{"formula": "Cs3SeS2", "sg": "P2/m", "xc": "HSE", "calculated least direct gap [eV]": 2.40}
{"formula": "cubic F6MgTh", "sg": "Fm-3m, #225", "xc": "PBE0", "calculated least direct gap [eV]": 9.97, "density [g/cm³]": 4.08, "energy above competing phases [meV/atom]": 51}
{"formula": "hexagonal BC7K", "sg": "P-6m2, #187", "case": "spin polarization neglected", "xc": "r²SCAN", "calculated least direct gap [eV]": 0.48}
{"formula": "LiOsWO6", "sg": "R3", "xc": "HSE", "calculated least direct gap [eV]": 1.03, "density [g/cm³]": 7.94}
{"formula": "rhombohedral Cl6FeMo", "sg": "R3, #146", "xc": "r2SCAN+U+rVV10", "calculated least direct gap [eV]": 1.47}
{"formula": "orthorhombic magnesium hexafluorozirconate", "sg": "Cmcm, #63", "xc": "HSE", "calculated least direct gap [eV]": 9.10}
{"formula": "trigonal O3SbTl", "sg": "P-31m, #162", "xc": "HSE", "calculated least direct gap [eV]": 3.72}
{"formula": "tetragonal Br2Cs5F11Zr2", "sg": "I4/mmm, #139", "xc": "HSE", "calculated least direct gap [eV]": 5.40}
{"formula": "monoclinic AgO3Te", "sg": "P21/m, #11", "xc": "r2SCAN+rVV10", "calculated least direct gap [eV]": 1.81}
{"formula": "phase III sodium sulphate", "xc": "HSE", "calculated least direct gap [eV]": 7.21, "density [g/cm³]": 2.67, "energy above competing phases [meV/atom]": 5, "measured": "density 2.697 g/cm³ (III, 298 K)"}
{"formula": "Mn2RuO4", "sg": "P41", "xc": "r²SCAN", "calculated least direct gap [eV]": 0.58}
{"formula": "hexagonal BaLiP", "sg": "P-6m2, #187", "xc": "HSE", "calculated least direct gap [eV]": 1.36}
{"formula": "rhombohedral Cs3Sb7", "sg": "R3m, #160", "xc": "HSE", "calculated least direct gap [eV]": 1.18}
{"formula": "Be2BrCl3", "sg": "Pc", "xc": "HSE", "calculated least direct gap [eV]": 7.48, "density [g/cm³]": 2.47, "energy above competing phases [meV/atom]": 39}
{"formula": "trigonal Be2MgP2", "sg": "P-3m1, #164", "xc": "HSE", "calculated least direct gap [eV]": 3.50}
{"formula": "monoclinic CoGeNaO4", "sg": "P2/m, #10", "xc": "r²SCAN", "calculated least direct gap [eV]": 2.10}